First-principles data

Within HISS, interstitial H near the a-ZrO2/a-Al2O3 interface (host a-Al2O3, depth from interface 1: 0.6 Å, bonded neighbors: 1 O at q = +1, 1 Al and 1 Zr at q = -1) (remark: one site in one model; a metastable level in HSE06; the H stays a proton, with its electrons on the stack's own atoms; the same calculation in HSE06 missed its lab check) is found to have a trap energy E_T − E_V for the +1/0 transition, with respect to the a-ZrO2 valence band of 5.29 eV and a trap energy E_T − E_V for the 0/-1 transition, with respect to the a-ZrO2 valence band of 3.47 eV.